r²SCAN gives BaSr2Zr2SnO9 [Cmmm] an average distance from Sr to its 12 nearest neighbors of 2.916 Å.
DFT-LDA predicts that SrLaSi4 [P2/c] has an average distance from Sr to its 12 nearest neighbors of 3.215 Å and an average distance from La to its 12 nearest neighbors of 3.209 Å.